Calculated properties

We ran optB86b-vdW on r2SCAN geometries on Mg_i in molybdenum monocarbide (MoC) [P-6m2] (remark: not checked against measurements) and found that its Mg defect formation energy (reference: elemental bulk Mg) is 7.87 eV. We ran r2SCAN on Ti on Nb's site in NbN [P-6m2] (rich limits set by the pure elements or spontaneous vacancies, ignoring other compounds) (remark: not checked against measurements) and found that its defect formation energy of dissolved Ti, Nb-rich chemical potentials, bulk Ti reference is -0.55 eV and its defect formation energy of dissolved Ti, N-rich chemical potentials, bulk Ti reference is -3.21 eV. When one triplet O2 molecule in a-MgSiO3 (at one cell's lowest site, centred 2.25 Å from the nearest atom of the undisturbed glass, closest contact O to Mg 2.48 Å) is calculated with PBE0-D3(BJ) on r2SCAN+rVV10 geometries (remark: not checked against measurements; a learned potential made the glass; the search can miss sites where the gas takes an electron or reacts), the solution energy E_sol (gas-phase reference, negative = bound) is 0.49 eV. We ran optB86b-vdW on r2SCAN geometries on In_Mo in moly disilicide (MoSi2) [I4/mmm] (remark: not checked against measurements; may not be converged with the cell's size) and found that its solution energy of In relative to bulk In and bulk Mo is 5.21 eV. When one Ne atom in a-Sc2O3 (at one cell's lowest site, centred 2.08 Å from the nearest atom of the undisturbed glass, closest contact Ne to O 2.56 Å) is calculated with PBE0-D3(BJ) on r2SCAN+rVV10 geometries (remark: not checked against measurements; a learned potential made the glass; bonds of the glass change), the solution energy E_sol (gas-phase reference, negative = bound) is 0.49 eV. When interstitially incorporated W in amorphous Ta3N5 (charge +2, Fermi level at mid-gap, mean over cells' lowest sites) is calculated with HSE06 on r2SCAN geometries (remark: not checked against measurements; a learned potential made the glass; charge or spin leaves the guest in some cells; the glass settled further in some cells), the solution energy relative to a free W atom is -10.63 eV. We ran PBEsol on r2SCAN geometries on La on Ru's site in RuTi [Pm-3m] (rich limits set by the pure elements or spontaneous vacancies, ignoring other compounds) (remark: not checked against measurements; may not be converged with the cell's size) and found that its defect formation energy of dissolved La, Ru-rich chemical potentials, bulk La reference is 5.33 eV and its defect formation energy of dissolved La, Ti-rich chemical potentials, bulk La reference is 3.82 eV. When one triplet O2 molecule in a-HfAl2O5 (at one cell's lowest site, centred 0.89 Å from the nearest atom of the undisturbed glass, closest contact O to Hf 2.43 Å) is calculated with PBE0-D3(BJ) on r2SCAN+rVV10 geometries (remark: not checked against measurements; a learned potential made the glass; bonds of the glass change; the search can miss sites where the gas takes an electron or reacts), the solution energy E_sol (gas-phase reference, negative = bound) is 1.04 eV. When K_Pd in dipalladium silicide (Pd2Si) [P-62m] (the lowest of the inequivalent sites, rich limits set by the pure elements or spontaneous vacancies, ignoring other compounds) is calculated with PBEsol on r2SCAN geometries (remark: not checked against measurements), the defect formation energy of dissolved K, Pd-rich chemical potentials, bulk K reference is 2.97 eV and the defect formation energy of dissolved K, Si-rich chemical potentials, bulk K reference is 1.82 eV. We ran PBEsol on r2SCAN geometries on Ir_W in tungsten mononitride (WN) [Pm-3m] (rich limits set by the pure elements or spontaneous vacancies, ignoring other compounds) (remark: not checked against measurements) and found that its defect formation energy of dissolved Ir, W-rich chemical potentials, bulk Ir reference is 2.22 eV and its defect formation energy of dissolved Ir, N-rich chemical potentials, bulk Ir reference is 1.12 eV. When F_i in cobalt disilicide (CoSi2) [Fm-3m] (most stable site, F taken from HF with release of H2) is calculated with PBEsol on rescaled r2SCAN geometries (remark: not checked against measurements), the energy of solution ΔE_sol (ZPE not included) is 2.22 eV and the solution energy including r2SCAN zero-point energy is 2.16 eV. We ran PBEsol on rescaled r2SCAN geometries on N_i in platinum dialuminide (PtAl2) [Fm-3m] (most stable site, N taken from N2 gas) (remark: not checked against measurements; the lowest interstitial has a host atom off its site, which may take a high barrier to reach; in the undisturbed crystal it would dissolve less, bind to vacancies much more strongly and perhaps move faster) and found that its energy of solution ΔE_sol (ZPE not included) is 0.23 eV and its solution energy including r2SCAN zero-point energy is 0.24 eV. When an extra Mo atom in amorphous Ta50C25N25 (relaxed from the largest voids, mean over sites) is calculated with RPBE on r2SCAN geometries (remark: not checked against measurements; a learned potential made the glass; an estimate, as the glass settled further at some sites; the glass settled further at some sites), the formation energy in the Mo-rich limit (bulk Mo reference) is 0.38 eV. We ran RPBE on r2SCAN geometries on Be on Si's site in TaSi2 [P6222] (rich limits set by the pure elements or spontaneous vacancies, ignoring other compounds) (remark: not checked against measurements) and found that its defect formation energy of dissolved Be, Ta-rich chemical potentials, bulk Be reference is -0.29 eV and its defect formation energy of dissolved Be, Si-rich chemical potentials, bulk Be reference is 0.37 eV. When Mn_Si in niobium disilicide (NbSi2) [P6_222] (rich limits set by the pure elements or spontaneous vacancies, ignoring other compounds) is calculated with RPBE on r2SCAN geometries (remark: not checked against measurements), the defect formation energy of dissolved Mn, Nb-rich chemical potentials, bulk Mn reference is 0.47 eV and the defect formation energy of dissolved Mn, Si-rich chemical potentials, bulk Mn reference is 1.26 eV. When interstitially incorporated In in amorphous Ta3N5 (charge +1, Fermi level at mid-gap, mean over cells' lowest sites) is calculated with r2SCAN (remark: not checked against measurements; a learned potential made the glass; charge or spin leaves the guest in some cells), the formation energy in the In-rich limit (bulk In reference) is -0.42 eV and the solution energy relative to a free In atom is -2.81 eV. We ran r2SCAN on Zr_Sc in scandium trialuminide (Al3Sc) [Pm-3m] (remark: not checked against measurements) and found that its solution energy of Zr relative to bulk Zr and bulk Sc is -0.15 eV. When Rh_i in wolfram (W) [Pm-3n] is calculated with optB86b-vdW on r2SCAN geometries (remark: not checked against measurements), the Rh defect formation energy (reference: elemental bulk Rh) is 6.42 eV. When interstitially incorporated Au in amorphous Al2O3 (charge +1, Fermi level at mid-gap, mean over cells' lowest sites) is calculated with r2SCAN (remark: not checked against measurements; a learned potential made the glass), the formation energy in the Au-rich limit (bulk Au reference) is 2.60 eV and the solution energy relative to a free Au atom is -0.82 eV. We ran optB86b-vdW on r2SCAN geometries on Bi_Zr in zirconium disilicide (ZrSi2) [Cmcm] (rich limits set by the pure elements or spontaneous vacancies, ignoring other compounds) (remark: not checked against measurements) and found that its defect formation energy of dissolved Bi, Zr-rich chemical potentials, bulk Bi reference is 5.54 eV and its defect formation energy of dissolved Bi, Si-rich chemical potentials, bulk Bi reference is 3.53 eV. When interstitially incorporated Li in amorphous Ru37Ta37N26 (relaxed from the largest voids, mean over sites) is calculated with PBEsol on r2SCAN geometries (remark: not checked against measurements; a learned potential made the glass), the formation energy in the Li-rich limit (bulk Li reference) is -0.32 eV. We ran r2SCAN on Ta_i in vanadium aluminium carbide (V2AlC) [P6_3/mmc] (remark: not checked against measurements; it pushes an atom of V off its site) and found that its Ta defect formation energy (reference: elemental bulk Ta) is 4.15 eV. We ran RPBE on r2SCAN geometries on In_Al in OsAl [Pm-3m] (remark: not checked against measurements) and found that its solution energy of In relative to bulk In and bulk Al is 2.65 eV. When S_i in ruthenium oxide (RuO2) [P4_2/mnm] (most stable site, S next to 3 O, host Ru displaced off the lattice sites, S taken from S2 gas) is calculated with r2SCAN (remark: not checked against measurements; run without spin, though r2SCAN would give the crystal moments), the energy of solution ΔE_sol (ZPE not included) is 2.83 eV and the ZPE-corrected solution energy is 2.92 eV. When Os_Zr in zirconium mononitride (ZrN) [Fm-3m] (rich limits set by the pure elements or spontaneous vacancies, ignoring other compounds) is calculated with r2SCAN (remark: not checked against measurements), the defect formation energy of dissolved Os, Zr-rich chemical potentials, bulk Os reference is 5.64 eV and the defect formation energy of dissolved Os, N-rich chemical potentials, bulk Os reference is 3.42 eV. When Re_Si in iridium monosilicide (IrSi) [Pnma] (rich limits set by the pure elements or spontaneous vacancies, ignoring other compounds) is calculated with optB86b-vdW on r2SCAN geometries (remark: not checked against measurements), the defect formation energy of dissolved Re, Ir-rich chemical potentials, bulk Re reference is 1.67 eV and the defect formation energy of dissolved Re, Si-rich chemical potentials, bulk Re reference is 2.96 eV. When interstitial F in Mo2C [Pbcn] (most stable site, F taken from HF with release of H2) is calculated with r2SCAN+rVV10 on rescaled r2SCAN geometries (remark: not checked against measurements), the energy of solution ΔE_sol (ZPE not included) is 3.08 eV and the solution energy including r2SCAN zero-point energy is 3.02 eV. When Ir_Al in rhodium aluminide (RhAl) [Pm-3m] (rich limits set by the pure elements or spontaneous vacancies, ignoring other compounds) is calculated with optB86b-vdW on r2SCAN geometries (remark: not checked against measurements), the defect formation energy of dissolved Ir, Rh-rich chemical potentials, bulk Ir reference is 1.11 eV and the defect formation energy of dissolved Ir, Al-rich chemical potentials, bulk Ir reference is 2.84 eV. When densified a-SiO2 with one extra Ni atom (charge 0, mean over cells' lowest sites) is calculated with DD-PBE0 on r2SCAN geometries (remark: not checked against measurements; the glass is a bond-switching model; this method may prefer other sites), the solution energy relative to a free Ni atom is -0.49 eV. We ran r2SCAN+rVV10 on rescaled r2SCAN geometries on the bound P–vacancy pair, with the vacancy on the Ti site, in TiAlN2 [I4_1/amd] (P next to 3 N, one Al atom moved from its own site to a site of Ti, including the vacancy's formation, P taken from PH3 with release of H2, removed Ti referred to the pure element) (remark: not checked against measurements) and found that its energy of solution ΔE_sol (ZPE not included) is 6.25 eV and its solution energy including r2SCAN zero-point energy is 6.08 eV. We ran r2SCAN on Cr_Hf in hafnium monocarbide (HfC) [Fm-3m] (rich limits set by the pure elements or spontaneous vacancies, ignoring other compounds) (remark: not checked against measurements) and found that its defect formation energy of dissolved Cr, Hf-rich chemical potentials, bulk Cr reference is 2.61 eV and its defect formation energy of dissolved Cr, C-rich chemical potentials, bulk Cr reference is 1.17 eV. When Be_N in TiTaN2 [I4_1/amd] (an ordered alloy) is calculated with RPBE on r2SCAN geometries (remark: not checked against measurements), the solution energy of Be relative to bulk Be and N2 is 3.18 eV.